Calculations on phosphorus-site sulfur (S(P)) in Mg3P2 [No. 206] (Wyckoff position 24d at (0.27, 0, 0.25), chemical potential limit that minimizes the defect formation energy) with r2SCAN with HSE06 band edges yield a defect formation energy at the valence band maximum (q = +1) of -1.28 eV and a defect formation energy at the valence band maximum (q = 0) of 0.92 eV.
With r2SCAN+rVV10 with HSE06 band edges, we obtain for F on S's site in Cs3Pr2PmS6 [C2/m] (site 4i at 0.23 0 0.69, in the growth that favours it most) a defect formation energy at the valence band maximum (q = +1) of -2.02 eV and a defect formation energy at the valence band maximum (q = 0) of 0.94 eV.
Calculations on mercury-site lithium (Li(Hg)) in HgCd3Te4 [No. 215] (in the growth limit that most favours this defect) with r2SCAN+rVV10 with HSE06 band edges yield a defect formation energy at the valence band maximum (q = +1) of 1.44 eV, a defect formation energy at the valence band maximum (q = 0) of 0.80 eV and a defect formation energy at the valence band maximum (q = -1) of 0.84 eV.
Calculations on magnesium-site aluminum (Al(Mg)) in K2MgH4 [No. 139] (in equilibrium with the competing phases the host would decompose into) with r2SCAN with HSE06 band edges yield a defect formation energy at the valence band maximum (q = +1) of -2.13 eV and a defect formation energy at the valence band maximum (q = 0) of 2.01 eV.
Calculations on an interstitial hydrogen atom (H(i)) in AgCuIn2S4 [No. 121] (in the growth limit that most favours this defect) with r2SCAN with HSE06 band edges yield a defect formation energy at the valence band maximum (q = +1) of 0.66 eV, a defect formation energy at the valence band maximum (q = 0) of 1.72 eV and a defect formation energy at the valence band maximum (q = -1) of 3.10 eV.
Calculations on sulfur-site nitrogen (N(S)) in Si2SeS3 [No. 8] (Wyckoff position 2a at (0.62, 0, 0.32), chemical potentials most favourable to the defect) with r2SCAN+rVV10 with HSE06 band edges (remark: further charges may be stable) yield a defect formation energy at the valence band maximum (q = 0) of 2.42 eV and a defect formation energy at the valence band maximum (q = -1) of 4.04 eV.
Calculations on interstitial K in K3Al2As3 [P21/m] (in the growth that favours it most) with r2SCAN+rVV10 with HSE06 band edges yield a defect formation energy at the valence band maximum (q = +1) of 0.35 eV, a defect formation energy at the valence band maximum (q = 0) of 2.41 eV and a defect formation energy at the valence band maximum (q = -1) of 4.64 eV.
With r2SCAN+rVV10 with HSE06 band edges, we obtain for sulfur-site fluorine (F(S)) in Ba2HfSe2S2 [No. 139] (in the growth limit that most favours this defect) a defect formation energy at the valence band maximum (q = +1) of -1.20 eV and a defect formation energy at the valence band maximum (q = 0) of 0.20 eV.